## bare Co(0001), surface Co atom (bonded to 9 Co, and to Mo of the adsorbate; 0.2 Å below the adsorbate-free surface's top heavy atom) beside reacted MoCl5 (split into Cl4Mo (on Co) and Cl (on Co)), coverage 1.19 per nm²
r2SCAN+rVV10 results
remark: other products may be lower
shortest Co–Co bond length: 2.28 Å
longest Co–Co bond: 2.53 Å
Co(surface)-Mo(adsorbate) bond distance: 2.20 Å